| Crystal | Case | Method | Remark | Result |
|---|---|---|---|---|
| 4H-CSi | substitutional scandium on the silicon site, 4H, Si(k) site, q = -1, defect concentration 1×10²⁰ cm⁻³, free-carrier scattering neglected | HSE06 (partly with r2SCAN force constants) + T-matrix and Boltzmann transport | the same calculation in r2SCAN missed its lab check on dopants that give free carriers; the defect's scattering is probably a little low; from a small supercell, whose images affect the defect strongly | mean phonon-defect scattering rate from the force-constant change alone (2 THz) 0.26 ns⁻¹; mean phonon-defect scattering rate from the force-constant change alone (3 THz) 1.4 ns⁻¹; mean phonon-defect scattering rate from the force-constant change alone (4 THz) 6.0 ns⁻¹; mean phonon-defect scattering rate from the force-constant change alone (6 THz) 130 ns⁻¹; mean phonon-defect scattering rate from the force-constant change alone (8 THz) 130 ns⁻¹; mean phonon-defect scattering rate from the force-constant change alone (12 THz) 44 ns⁻¹ |
| hydrogenated amorphous silicon carbonitride (SiCN:H) with 39% H (modelled as Si36N22C28H54) | reaction Si-H + NH3 → Si-NH2 + H2 of one molecule with one Si-H bond, at one 1.49 Å bond picked as typical, with the attacked Si bonded to 1 H and 3 C, and the leaving H to 1 Si | rev-vdW-DF2 on r2SCAN+rVV10 geometries | the same calculation in r2SCAN+rVV10 missed its lab check on reaction energies; the glass is a bond-switching model | reaction energy (from the free gas and the empty glass, with the by-product removed to the gas, negative if favourable) -0.43 eV |